First-principles data

| crystal | symmetry | case | functional | remark | result |
|---|---|---|---|---|---|
| boron monoarsenide | F-43m, cubic | under [111] uniaxial compressive stress | r2SCAN meta-GGA | - | true compressive stress at 0.8% compression 2.79 GPa; true compressive stress at 2% compression 7.16 GPa; true compressive stress at 4% compression 14.9 GPa; true compressive stress at 6% compression 23.2 GPa; true compressive stress at 8% compression 32.0 GPa; true compressive stress at 10% compression 41.2 GPa |
| (111) face of bare gold | - | ordered monolayer of the carboxylic acid C12H24O2 (R-COOH → RCOO* + ½ H2, R = undecyl), grafting density 3.92 molecules/nm², 2 per simulation cell | rev-vdW-DF2 | this kind of calculation missed its lab check; such changes were mostly too negative; without the herringbone reconstruction | WF shift vs. uncoated substrate -0.67 eV |
| bare Cu(110) | - | ordered monolayer of the thiol C18H38S (R-SH → RS* + ½ H2, R = octadecyl) | rev-vdW-DF2 | this kind of calculation missed its lab check; without the metal adatoms that real thiolates bind | coverage Γ of lowest E per molecule (tested at 3.72, 4.46 and 5.58) 4.46 molecules/nm² |
| the gas-phase protolysis WH3Cl3 + H2 → WH4Cl2 + HCl | - | - | ωB97X-D3(BJ) | - | activation entropy at 298 K and 1 bar relative to the separated reactants on the singlet surface -109.3 J/(mol K); vibrational zero-point component of Δ‡H on the singlet PES referenced to the separated reactants 9.4 kJ mol⁻¹ |
| α-quartz SiO2(0001) with 9.7 geminal silanols per nm² | - | band of the Si-O stretch of OH bonded to Hf and Si (one mode per cell) at the reacting site after the step O-H* + HfCl4 → O-HfCl3* + HCl, lateral cell size 1.4 nm² | rev-vdW-DF2 | the product may have lower forms | mean bond length ⟨r⟩ of the stretching bonds 1.686 Å |
| ZrN(100)-supported Bi_2 cluster (bare support) | - | lowest-lying isomer found, unreacted with the support | RPBE | the same calculation in r2SCAN+rVV10 missed its lab check | energy gain per atom on clustering of isolated adatoms (positive if clustering is favourable) -0.01 eV; adatom detachment energy (one atom, final state an isolated adatom) -0.03 eV; Eb = (E_slab + n E_atom − E_cluster/slab)/n 2.17 eV |
| zinc-blende InP | F-43m | Re on In's site, in its lowest form at each charge | DD-r²SCAN | - | isotropic elastic dipole in charge state +1 with the Fermi level at the VBM (positive for lattice expansion) -5.1 eV |
| bare W(110) | - | band of the C-C stretch of CH bonded to two C and Ru (the lower in wavenumber of 2 such; one mode per cell) at the reacting site after the step RuCp2 → Ru(C5H5)* + C5H5*, 1.1 nm² cell | DFT (PBEsol) | such values missed their lab check in r2SCAN+rVV10; the product may have lower forms | harmonic frequency ω 1117 cm⁻¹ |
| Mo(CO)6 adsorbed on fluorinated anatase TiO2(101), with 5.2 terminal F and 5.2 bridging F per nm² | - | not dissociated, surface concentration 0.86E14 cm-2 | r²SCAN+rVV10 | the gap nearly closes, so it's sensitive to the cell and method | total Bader charge summed over the adsorbate atoms, net of nuclear charge 0.04 e; vacuum energy level shift on adsorption -0.21 eV |
| *CH2CCHC → *CHCCHC + *H over Rh(100) | - | - | optB88-vdW//rev-vdW-DF2 | the same calculation in rev-vdW-DF2 missed its lab check | energy barrier for the surface reaction from the adsorbed initial state 0.29 eV |
| amorphous In-Ga-Zn oxide (In:Ga:Zn = 2:3:1) | - | In atom (bonded to 4 O; to 5 O without the defect; 2.21 Å from the defect) at an O vacancy (charge 0; the missing O was bonded to 3 In; nearest metals In at 1.4 Å, In at 2.1 Å, In at 2.2 Å, Ga at 3.1 Å and Zn at 3.3 Å) | r2SCAN meta-GGA | not checked against measurements; a learned potential made the glass; with the core hole its sign may differ | ΔEB(In 1s, initial state) with respect to the pristine-film In average 0.30 eV; In 1s BE shift (initial state only, same atom, defective minus pristine) 0.66 eV |
| solid-phase BiF5 | - | chain structure, space group I4/m, 1 formula unit per primitive cell | r²SCAN+rVV10//rev-vdW-DF2 | the same calculation in rev-vdW-DF2 missed its lab check on differences between like compounds; melting and decomposition are ignored; the crystal's bond lengths may be wrong, to judge by measurements | common logarithm of the equilibrium vapor pressure in Pa at 0 °C -7.4; common logarithm of the equilibrium vapor pressure in Pa at 25 °C -5.5; common logarithm of the equilibrium vapor pressure in Pa at 50 °C -3.8; common logarithm of the equilibrium vapor pressure in Pa at 100 °C -1.3; equilibrium sublimation temperature at p = 1 Torr 470 K |